First-principles data

When the reactant complex of the gas-phase ligand exchange AlH2(CH3) + BH3 → AlH3 + BH2CH3 (singlet) is calculated with r2SCAN-D4//ωB97X-D3(BJ) (remark: not checked against measurements), the enthalpy at 298 K with respect to the infinitely separated reactants is -188.3 kJ/mol. We ran RPBE at r2SCAN's lattice on the (As(Si)–Nᵢ) defect complex in 4H-SiC (4H polytype, charge +1, C1 symmetry, local vibrational mode: the highest of 4, mainly a stretch of C-N) and found that its ω_harm is 1377 1/cm. When the point defect Pd(Ir) in orthorhombic Ir1 Si1 (Pnma, no. 62) is calculated with optB86b-vdW on r2SCAN geometries (remark: not checked against measurements), the solution energy of Pd relative to bulk Pd and bulk Ir is -0.14 eV. We ran HISS + transition-state theory with r2SCAN prefactors on oxygen vacancy in amorphous InGaZnO₄ (cooling rate 3 K/ps) (realization no. 1 of the 168-atom cell) (remark: a learned potential made the glass; not checked against measurements) and found that its log10 D_eff [cm²/s] (T = 100 °C, EF = CBM, trapping at q = 0) is -22.6, its log10 D_eff [cm²/s] (T = 200 °C, EF = CBM, trapping at q = 0) is -17.9, its log10 D_eff [cm²/s] (T = 300 °C, EF = CBM, trapping at q = 0) is -14.9 and its log10 D_eff [cm²/s] (T = 400 °C, EF = CBM, trapping at q = 0) is -12.9. We ran r2SCAN ΔSCF on r2SCAN+rVV10 geometries on a C atom (bonded to 3 H and C) of intact adsorbed EtOH on bare Pt(111) (coverage 0.94 per nm²) and found that its C 1s binding energy (referenced to the Fermi level, calibrated to one measured line) is 284.06 eV. We ran ωB97M-V/C-PCM//B3LYP-D4 on the oxidative attack of H₂O₂ on the Al–As bond of the AlCl₂(H₂O)–AsH₂ cluster model of AlAs in water (explicit solvation by 3 extra waters, 1 molar etchant, oxidation in more than one elementary step) (remark: this method missed its lab check; includes the metal's uptake of water; the metal may hold too few waters) and found that its G(INT3) − G(separated reactants) at 25 °C with the bond intact and a new non-water group bound to the metal is -52.7 kJ/mol and its ΔG(separated reactants → product complex) at 25 °C is -397.3 kJ/mol. We ran r2SCAN+rVV10 on (Be, W) co-doped rutile TiO₂ with 1 Be and 1 W on Ti sites in 8 formula units (stress-free P1 cell, most stable atomic arrangement found, axes from the ideal rutile unit cell (a ≤ b)) (remark: this method missed its lab check; the rutile cell is partly reconstructed; the cell is polar, so this may be a frozen ferroelectric's response; undoped rutile TiO2 comes out much too soft) and found that its Δε_soft/ε_ion along a is 0.19. We ran G0W0@ωB97X-D3(BJ)//ωB97X-D3(BJ) on gaseous FNO (name: nitrosyl fluoride) (remark: not checked against measurements) and found that its negative of the energy of occupied level 5 relative to vacuum, counted from the highest, degenerate levels grouped is 20.1 eV, its negative of the energy of occupied level 6 relative to vacuum, counted from the highest, degenerate levels grouped is 23.7 eV, its negative of the energy of occupied level 7 relative to vacuum, counted from the highest, degenerate levels grouped is 36.7 eV and its negative of the energy of occupied level 8 relative to vacuum, counted from the highest, degenerate levels grouped is 40.1 eV. We ran r²SCAN on volume diffusion of indium in iridium (remark: this method missed its lab check) and found that its substitutional indium energy relative to the most stable indium state there is 0.00 eV and its energy of the In_Ir–v_Ir pair above the most favourable In configuration there is 1.32 eV. We ran r2SCAN+rVV10 on originally adsorbate-free diamond(100) with rows of non-buckled dimers in 2×1 order, with 11.9 Cl nm⁻² added by adsorption (simulation cell with a 1.01 nm² cross-section parallel to the surface) (remark: r2SCAN+rVV10's magnetism here may be an artefact) and found that its ⟨q_Bader⟩ before modification, surface C sites taking up 1 added Cl is -0.04 e, its mean Bader charge of surface C bonded to 1 added Cl, after modification is 0.14 e, its pre-modification average C–C back-bond distance (bonds that remain unbroken) at surface C sites that bind 1 added Cl is 1.469 Å and its mean bond distance from surface C carrying 1 added Cl to its back-bonded C neighbours, intact bonds, after modification is 1.571 Å. When V_O in a-Ga-Sn-O (Ga:Sn = 1:1) (site-averaged, EF at the CBM, relative to ½O₂) is calculated with HSE06 (relaxed in HSE06) (remark: a learned potential made the glass; not checked against measurements), the E^f (q = +2) is 3.16 eV. We ran r2SCAN on r2SCAN+rVV10 geometries on a surface O atom (bonded to H and 3 La; 0.5 Å above the adsorbate-free surface's top heavy atom) beside reacted EtSH (split into C2H5S (on La) and H (on O)) on unfunctionalized (0001) face of hexagonal La₂O₃ (adsorbed at a surface density of 0.83 × 10¹⁴ per cm²) (remark: other products may be lower) and found that its O Bader charge (ground state) is -1.39 e. When the (As(Ga)–V(Ga)) defect complex in cubic GaAs (charge -2, spin 1/2, about Cs symmetry, nucleus: Ga with 4 As at 2.45 to 2.46 Å, 6.11 Å from the atom with the most spin, mean of 2 alike) is calculated with PBEsol on HSE06 geometries, the ∫(ρ↑ − ρ↓) dV over the atom's Voronoi cell is 0.009 electrons. We ran RPBE on rescaled r2SCAN geometries on N trapped at a vacancy of P in MoP (P-6m2) (N next to 6 Mo, including the vacancy's formation, N taken from N2 gas, removed P referred to the pure element) (remark: not checked against measurements) and found that its heat of solution without zero-point correction is 2.41 eV and its heat of solution with the ZPE correction calculated in r2SCAN is 2.40 eV. We ran PBEsol on r2SCAN geometries on bismuth interstitial in amorphous Ta₄N (initial guess: largest voids, structure relaxed, mean across sites) (remark: not checked against measurements; a learned potential made the glass) and found that its solution energy with bulk bismuth as the reference state is 1.03 eV. We ran optB88-vdW on rev-vdW-DF2 geometries on an ordered monolayer of the phosphonic acid C12H27O3P (R-PO(OH)2 → RPO3H* + ½ H2, R = dodecyl) on bare CoSi2(111), ending in a Si-Co-Si trilayer (remark: this kind of calculation missed its lab check; at one density or more, a proton has passed between the heads, so the equation gives their average form; at one density or more, includes a rearrangement of the surface) and found that its packing density with the lower energy per molecule (3.28 vs. 4.1) is 3.28 molecules/nm².